First-principles data

1. single Ru adatom on a pseudomorphic Au monolayer on Ru(0001): r²SCAN+rVV10 (remark: the added element's arrangement is assumed) nearest Au neighbor distance in the transition-state geometry of the most favorable hop 2.65 angstrom, height above the topmost atom of the clean surface at the saddle point of the lowest-barrier hop 2.14 angstrom, Bader charge at the saddle point of the lowest-barrier hop 0.42 e, size of the adatom's Hirshfeld spin moment at the activated state of the easiest hop 2.93 Bohr magnetons